Computed values

compound & symmetry & system & functional & remark & theoretical smallest direct gap [eV] & measured \\
\hline
GaInS2 & P-6m2 & at the lattice parameters of InGaSe2 & PBE+D3(BJ) & - & 0.581 & - \\
CaF4Mg & Cmmm & ε = +3.6% along [100], all other strain components zero & PBE & - & 6.469 & - \\
Br2HMgNa & Pmmm & external pressure of 5 GPa & vdW-DF & - & 4.632 & - \\
AlCuO8W2 & P2 & - & HSE06 & - & 1.580 & - \\
AlB5N6 & P-62m & uniaxial [1-100] strain of -3% & HSE06@PBE & - & 5.259 & - \\
yttrium niobate (YNbO4) & P2_1 & (001) in-plane biaxial strain of -3% & GW (G0W0@PBE) & - & 4.305 & unstrained YNbO4 (C2/c): optical gap 4.4 eV (luminescence excitation spectrum) \\
Al2GaInN4 & P-42m & uniaxial [100] strain of -2% & HSE06@PBE & - & 2.886 & - \\
zinc metatitanate (ZnTiO3) & R-3c & - & PBE0 & - & 4.809 & ZnTiO3 (R-3): band gap 3.06 eV \\
cubic cesium lead bromide & Pm-3m & uniaxial [110] strain of +2% & GW (G0W0@PBE) & - & 2.376 & - \\
NaTaN2 & R-3m & - & LDA & - & 1.860 & - \\
hafnium tetrachloride (HfCl4) & P2/c & uniaxial [001] strain of -3% & PBE+D3(BJ) & - & 4.055 & - \\
Mg3Cd2Zn3Te8 & Cmm2 & - & PBEsol & - & 1.395 & - \\
CsF6GeNa & F-43m & - & PBE & - & 5.548 & - \\
HfN8Si5 & R-3m & - & PBE & - & 1.887 & - \\
HfZrO4 & P-4m2 & +1.5% biaxial strain in the (001) plane, other dimensions held & PBE0@PBE & - & 6.877 & - \\
Al2Ge4O11 & P-1 & -0.5% uniaxial strain along [010] & LDA & - & 2.191 & - \\
LaNbO6Pb2 & Pmm2 & - & LDA & - & 1.948 & - \\
B4N3As & Cm & - & GFN1-xTB (tight binding) & - & 2.216 & - \\
GeSnS2Se2 & - & sheet, -1.2% biaxial strain in its plane & HSE06 & - & 1.062 & - \\
Cl6CsRbSr2 & Amm2 & (001) in-plane biaxial strain of +0.5% & PBE & - & 5.209 & - \\
8H-zinc sulphide & - & (0001) in-plane biaxial strain of -4.5% & PBEsol & - & 2.010 & unstrained ZnS (8H, P63mc): band gap 3.83 eV \\
Mg2O3Zn & C2/m & (010) in-plane biaxial strain of -1% & HSE06@PBE & - & 5.092 & - \\
dolomite-type C2CdMgO6 & R-3 & (0001) in-plane biaxial strain of -1.5% & HSE06@PBE & - & 6.264 & - \\
F5IPb3 & Cmc2_1 & external pressure of 3 GPa & LDA & - & 3.413 & - \\
Li2P3 & C2/m & external pressure of 6 GPa & LDA & - & 0.698 & - \\
Hg2Zn5S6Se & R3m & - & LDA & doubtful: the gap is so narrow that the bands may be crossed or inverted & 0.049 & - \\
anatase TiO2 & I41/amd & - & PBE0 & - & 4.728 & smallest direct gap 3.5 eV (anatase) \\
SeTe2Zn3 & P3m1 & - & GLLB-SC & - & 1.085 & - \\
AlGa2In2N5 & I-4m2 & - & HSE06 & - & 1.985 & - \\
Hf2SnPtS8 & P2/m & - & revPBE & - & 0.729 & - \\
HfZrS4 & P2/m & - & HSE06@PBE & - & 1.822 & - \\
HfO3Sn & R-3 & - & LDA & - & 3.109 & - \\